Computed values

germanium disulfide [#137] / MVS / median optical excitation energy 6.934 eV
Ca₄H₇F [#215] / r2SCAN+rVV10 / median optical excitation energy 7.079 eV